| formula | case | functional | remark | common logarithm of k$_{des}$ in s⁻¹ for the molecularly adsorbed species leaving intact at 150 °C |
|---|---|---|---|---|
| clean TiN(100) | tricarbonyl(trimethylenemethane)ruthenium adsorbed on a full inhibitor layer of trimethoxy(phenyl)silane (bound by SiPh(OMe)3 → SiC8H11O2* + CH3O*; 1.1 per nm²), 1.78 nm² cell | transition-state theory on rev-vdW-DF2//r2SCAN+rVV10 | not checked against measurements; the adsorbed precursor has a lower state, perhaps behind a barrier; with estimated vibrations | 12.3 |